Ge3Si3N8 (C2, No. 5), on the lattice of Sn3Si3N8 by evGW@r2SCAN -> computed E_g (direct) 3.435 eV
delafossite silver indium oxide, -3% biaxial strain in the (11-20) plane by HSE06 -> strain along the (11-20) plane normal 2.884 %